## vertically stacked bilayer of SnSSe over PtSe2 (SnSSe ordered S-Sn-Se from below) in AbC BcA stacking, stacking listed bottom to top, anions in uppercase, layers strained to a common in-plane lattice constant
rev-vdW-DF2 results
remark: not checked against measurements
valence-band maximum (VBM) vs. vacuum above the slab: -5.572 eV
conduction band minimum relative to the top vacuum level: -5.298 eV

## gas-phase Ir(EtCp)(CO)_2 + NH2 ⟶ Ir(cyclo[C(CHCH3)CHCHCHCH])(CO)2 + NH3
r2SCAN-D4//ωB97X-D3(BJ) results
remark: the same calculation in ωB97M-V missed its lab check on transition metals' reaction enthalpies
enthalpy change from reactants to products at 298 K: -85.2 kJ mol⁻¹

## pristine iridium (111) substrate, N atom (bonded to 2 C and W, and to Ir of the surface; one of 2 alike) of intact adsorbed W(NtBu)2(NMe2)2, adsorbate coverage of 0.63 per nm²
r2SCAN ΔSCF on r2SCAN+rVV10 geometries results
remark: its lab check passed, but had no case like this
E_B(N 1s) (E_F = 0, calibrated to one experimental line): 398.29 eV

## amorphous 2:1:2 indium-gallium-zinc oxide, O atom (bonded to 3 In; 3.03 Å from the defect) at an O vacancy holding one H (charge +1; as H on metal; the missing O was bonded to 2 Ga and 1 Zn; nearest metals Ga at 1.7 Å, Zn at 2.1 Å, Ga at 2.8 Å, Zn at 2.9 Å and In at 3.4 Å)
HSE06 on r2SCAN geometries results
remark: such values missed their lab check; a learned potential made the glass; includes a lasting rearrangement of the glass
¹⁷O QCC (C_Q): 4.46 MHz

## C2H4 adsorbed on a free monolayer of h-BN, coverage 0.74 per nm², intact
r2SCAN+rVV10 results
E_def,surf: 0.00 eV
deformation energy of the adsorbate: 0.00 eV
adsorbate-surface interaction energy E_int at the adsorbed geometry: -0.19 eV
nonlocal vdW term of the adsorption energy: -0.12 eV
change in zero-point energy upon adsorption: 0.02 eV
harmonic wavenumber of the highest-frequency adsorbate mode: 3216 cm⁻¹

## a shorted capacitor of wurtzite Zn0.67Mg0.33O (0001) between Ta-ended TaC(111) electrodes, 8 cation planes thick, ordered alloy with zigzag chains of the rarer cation, rock-salt TaC strained to fit the film, single domain
r2SCAN+rVV10 results
remark: the same calculation in HSE06 missed its lab check; an interface reacted; a band edge is near the Fermi level in r2SCAN+rVV10, so carriers may spill into the film
electron Schottky barrier height with polarization pointing away from the interface: 0.03 eV
Φ_n (P pointing toward the interface): -0.27 eV
p-type Schottky barrier with polarisation pointing away from the interface: 2.12 eV
p-type Schottky barrier with polarisation pointing towards the interface: 2.42 eV

## SiH3SiHSiH3 surface species on the silicon termination of C54-TiSi2(111) with CH3CH(CH3)O preadsorbed at an areal density of 4.4 nm⁻², supercell area of 1.36 nm²
optB88-vdW//rev-vdW-DF2 results
remark: the same calculation in rev-vdW-DF2 missed its lab check on clean surfaces; the surface itself rearranges; an adsorbed state may be short-lived; the layer has a lower arrangement that the search missed; the search may have missed a lower arrangement of the layer
formation energy relative to SiH4(g) and H2(g): 1.47 eV
change in adsorption energy relative to the clean surface (positive = weaker binding): 2.17 eV

## hexagonal lanthana (P-3m1), complex formed by a Sr dopant on a La site and H in an interstitial position, charge -1, spin 1/2, about Cs symmetry, nucleus: La with 7 O at 2.35 to 2.74 Å, 4.84 Å from the atom with the most spin, mean of 2 alike
r2SCAN on HSE06 geometries results
remark: this charge is never the stable one; the isotropic part lacks core polarization
¹³⁹La isotropic hyperfine coupling constant: 23.3 MHz
lanthanum-139 axial hyperfine parameter b (with A∥ = a + 2b): 3.52 MHz